First-principles data

crystal  system  functional  computed bandgap energy [eV]
ZnSiCS  (11-20) film, about 8 Å thick (on the ordered crystal's own axes)  HSE06@PBE  1.63